DFT results

clean Cu(111), surface Cu atom (bonded to 9 Cu, and to N of the adsorbate; 0.3 Å above the adsorbate-free surface's top heavy atom; one of 2 alike) beside intact adsorbed Zr(NEtMe)4, at a coverage of 0.67/nm²
functional: r2SCAN+rVV10
shortest bond length Cu-Cu: 2.54 Å
longest bond length Cu-Cu: 2.69 Å
bond length Cu-N (to the adsorbate): 2.25 Å